formula; symmetry; system; functional; O2 adsorption energy ΔE_ads in the molecular state from r2SCAN [eV]
Ta11Ru6Hg2; I4/mmm; (001) surface; r²SCAN; -0.53